Calculations on CuAl5Te8 (C2) with r²SCAN+rVV10 and r²SCAN (remark: signs depend on the cell's orientation) yield a piezoelectric strain coefficient (d14) of 0.7 pC/N, a piezoelectric strain coefficient (d16) of -1.2 pC/N, a piezoelectric strain coefficient (d21) of -1.4 pC/N, a piezoelectric strain coefficient (d22) of 0.5 pC/N, a piezoelectric strain coefficient (d23) of 1.0 pC/N and a piezoelectric strain coefficient (d25) of 0.3 pC/N.